Simulation summary

Compound & Symmetry & Theory & Cell volume per atom [Å³ per atom] \\
\hline
Cd$_3$Mg$_2$O$_6$Zn & C2, no. 5 & MACE-MPA-0 (machine-learned potential) & 17.8 \\
As$_2$Ga$_4$PSb & R3m, no. 160 & GGA-PBEsol & 23.4 \\